Q: What does r2SCAN give for a (150) slab of orthorhombic BaAu (#63)?
A: The WF is 2.3 eV.

Q: What does r²SCAN+rVV10 give for the (112) surface of MgGaAl2 (P4/mmm)?
A: The WF is 4.2 eV.

Task: estimate the r2SCAN result for the (110) surface of BeCo2S4 (Fd-3m) (no spin).
Answer: WF 5.4 eV

Q: What does PBEsol give for a (101) slab of tetragonal TaSi2 (tantalum disilicide) (#139)?
A: The WF is 4.9 eV.
In the lab, TaSi2 (P6222) shows a work function of 4.71 eV (298 K).

Q: What does r²SCAN+rVV10 give for a (11-20) slab of trigonal Mo5Ru (#164)?
A: The WF is 4.7 eV.

Task: estimate the r2SCAN result for a (211) slab of cubic Dy2IrAu (#225).
Answer: WF 3.2 eV

Task: estimate the r2SCAN result for the (110) surface of rock-salt MnN (Fm-3m).
Answer: WF 3.9 eV

Task: estimate the r2SCAN result for a (10-12) slab of hexagonal BaAu2 (#191).
Answer: WF 2.9 eV